Simulation summary

## Nb$_{3}$Mo$_{3}$Al$_{2}$ (space group R32)
PBEsol results
logarithmic mean energy of the phonons that couple: 18.5 meV
London penetration depth without defects: 86 nm
coherence length without defects: 21 nm
spread of the superconducting gap over the Fermi surface: 58 %
product of λ and the phonons' mean square energy: 347 meV²

## CdSc$_{8}$S$_{4}$ (space group I4/m)
PBEsol results
logarithmic mean energy of the phonons that couple: 15.9 meV
London penetration depth without defects: 120 nm
coherence length without defects: 732 nm
product of λ and the phonons' mean square energy: 173 meV²

## SnAsTe$_{3}$ (space group R3m)
PBEsol results
logarithmic mean energy of the phonons that couple: 8.3 meV
London penetration depth without defects: 55 nm
coherence length without defects: 231 nm
spread of the superconducting gap over the Fermi surface: 38 %
product of λ and the phonons' mean square energy: 73 meV²

## Ca$_{3}$Cu$_{4}$Si$_{4}$ (space group Immm)
r2SCAN results
logarithmic mean energy of the phonons that couple: 16.9 meV
London penetration depth without defects in r2SCAN: 60 nm
coherence length without defects in r2SCAN: 997 nm
product of λ and the phonons' mean square energy in r2SCAN: 208 meV²